First-principles data

r²SCAN+rVV10 gives Mn2PS6 (P-31m) an rms vibrational amplitude of manganese in the c direction at 298 K of 0.104 Å, a u_rms of Mn perpendicular to c at 298 K of 0.067 Å, an rms vibrational amplitude of phosphorus in the c direction at 298 K of 0.105 Å, a u_rms of P perpendicular to c at 298 K of 0.074 Å, an rms vibrational amplitude of sulfur in the c direction at 298 K of 0.102 Å and a u_rms of S perpendicular to c at 298 K of 0.079 Å.
r2SCAN predicts that BaZrF6 (Cmme) (remark: has imaginary modes) has a frequency of the highest polar LO mode of 594 cm^-1.
HSE06 predicts that Sr2CaTe3 (P-3m1) has an optical dielectric constant of 5.48, a refr. index of 2.34, an optical birefringence of 0.001, a sub-gap reflectivity R of 0.161 and an electronic polarizability αe of 30.3 Å³ per formula unit.
r2SCAN gives cubic Dy2O3 an ω_max of 608 cm^-1, an ωLO,max at Γ of 607 cm^-1, a mean vibrational frequency of 306 cm^-1, a Debye temperature θD from the average phonon frequency of 587 K, a largest gap in the vibrational density of states (VDOS) of 49 cm^-1 and a ZPE of 56.9 meV atom⁻¹. In experiments on it, the Debye temperature is 377.9 K (Mn2O3 type, polycrystal, 298 K, from elastic constants).
r²SCAN+rVV10 predicts that In6Se7 (P2_1/m, #11) has an In RMS displacement per axis at 298 K of 0.137 Å and a Se RMS displacement per axis at 298 K of 0.116 Å.
HSE06 predicts that CaYb2O4 (Pnma, #62) has an optical dielectric constant of 3.80, a refr. index of 1.95, an optical birefringence of 0.050, a sub-gap reflectivity R of 0.103 and an electronic polarizability αe of 10.7 Å³ per formula unit.
r²SCAN+rVV10 gives RbTbSe2 (R-3m, #166) a specific heat capacity at constant volume cV (T = 298 K) of 0.241 J/g·K.
r2SCAN predicts that Sr3Ga3Ge2TaO14 (P321, #150) (at 300 K) has a κph of 1.7 W/m·K, a lattice thermal conductivity κ_pure of isotopically pure material of 1.7 W/m·K, a κ_lat (grain size 100 nm) of 1.5 W/m·K, a lattice heat diffusivity of 0.73 mm²/s, a volumetric specific heat at constant volume of 2.32 MJ/(m³ K) and a specific-heat-weighted anharmonic phonon linewidth in percent of frequency of 3.0.
r²SCAN+rVV10 and r²SCAN predicts that cubic Ca3PCl3 has an average energy of the polar longitudinal-optic modes of 37 meV.
r2SCAN predicts that Cu2InBSe4 (I-4, #82) has an avg. on-site spring constant k of Cu of 59 N/m, an avg. on-site spring constant k of In of 144 N/m, an avg. on-site spring constant k of B of 168 N/m and an avg. on-site spring constant k of Se of 160 N/m.
r²SCAN+rVV10 gives ordered CrSe0.5S1.5 (P3m1, #156) (at 600 K) a frequency below which phonons contribute 50% of κL in 100 nm grains of 104 cm^-1 and a frequency below which phonons contribute 90% of κL in 100 nm grains of 181 cm^-1.
r2SCAN predicts that Zr2Te (Pnma) (at 300 K) (remark: metallic, and in good metals electrons carry most of the heat; the lattice part leaves out scattering by electrons, so may be too high) has an a-axis κph within one 100 nm crystallite of 2.0 W/m·K, a lattice thermal conductivity along the b axis within a single 100 nm grain of 3.9 W/m·K and a c-axis lattice thermal conductivity of a single 100 nm grain of 2.5 W/m·K.